DFT results

A titanium–oxygen defect pair (Ti_Hf–O_i) in monoclinic hafnium oxide in P2_1/c, monoclinic (charge state 0, 3-fold coordinated O site, C1 symmetry) was studied in HSE06 at r2SCAN's lattice, where its bond length O-O (at the defect) equals 1.447 Å. Within r2SCAN+rVV10, an O atom (in O2; bonded to O, and to Ir of the surface) of reacted O3 (split into O2 (on Ir) and O (on Ir)) on Ir(111), with a quarter layer of O in fcc hollows (2×2) (coverage 0.98 per nm²) (remark: other products may be lower) is found to have a bond length O-O of 1.42 Å, a bond length O-Ir (to the surface) of 1.99 Å and a height above the adsorbate-free surface's top heavy atom of 0.7 Å. An aluminum–oxygen defect pair (Al_Ga–O_i) in IGZO in P2/m, monoclinic (Ga/Zn row ordering, q = 0, point group Cs) was studied in RPBE at r2SCAN's lattice, where its bond length O-O (at the defect) equals 1.458 Å and its mean distance from Al to 5 O neighbours (for the defect's Al) equals 1.847 Å. A surface O atom (bonded to O and 3 Zr; 1.1 Å below the adsorbate-free surface's top heavy atom) beside reacted F2 (split into 2 × F (on Zr)) on (-111)-oriented monoclinic ZrO2 after surface hydroxylation (4.5 × 10¹⁴ OH/cm² in bridging sites) (θ = 0.75 nm⁻²) was studied in r2SCAN+rVV10 (remark: other products may be lower), where its bond length O-O equals 1.46 Å, its shortest bond length O-Zr equals 2.24 Å and its longest bond length O-Zr equals 2.34 Å. Within r2SCAN+rVV10, an O atom (in O2; bonded to O, and to C of the surface) of reacted O3 (split into CH3O (with CH3 from the slab, with no bond to the surface) and O2 (on C and Si)) on a-SiO2 (4.1 Si-CH3/nm²) (θ = 0.69 nm⁻²) (remark: one small patch, and a learned potential made the glass; other products may be lower) is found to have a bond length O-O of 1.48 Å, a bond length O-C (to the surface) of 1.44 Å and a height above the adsorbate-free surface's top heavy atom of -0.6 Å. An O atom (bonded to O, and to 2 Ru of the surface) of intact adsorbed O2 on clean (0001) surface of ruthenium (θ = 0.99 nm⁻²) was studied in r2SCAN+rVV10 (remark: at best metastable, as a reacted form is lower), where its bond length O-O equals 1.47 Å, its shortest bond length O-Ru (to the surface) equals 2.09 Å, its longest bond length O-Ru (to the surface) equals 2.10 Å and its height above the adsorbate-free surface's top heavy atom equals 1.6 Å. Within r2SCAN+rVV10, an O atom (in O2; bonded to O, and to N of the surface) of reacted O2 (split into O (on N) and O (on Si)) on a-Si3N4 with 4.3 NH2 sites and 4.3 NH sites per nm² of surface (θ = 0.86 nm⁻²) (remark: one small patch, and a learned potential made the glass; the surface is metastable, as it has a lower form; other products may be lower) is found to have a bond length O-O of 1.62 Å, a bond length O-N (to the surface) of 1.32 Å and a height above the adsorbate-free surface's top heavy atom of 0.2 Å.